CaFe(NO)(CN)5·4H2O (P-1)
functional: r2SCAN+rVV10
bulk modulus: 20 GPa

Ga2Ho (P6/mmm)
functional: r²SCAN
bulk modulus: 85 GPa

LaZrNbN3 (P21/m)
functional: r²SCAN
bulk modulus: 217 GPa

TaCa4N4 (P-1)
functional: r²SCAN
bulk modulus: 94 GPa